Computed values

| Formula | Case | Functional | Remark | Hole effective mass m<sub>h</sub>* harmonically averaged over directions [m0] |
|---|---|---|---|---|
| α-Si<sub>3</sub>N<sub>4</sub> | applied [0001]–[1-100] shear of +5.4% | PBEsol | doubtful | 1.361 |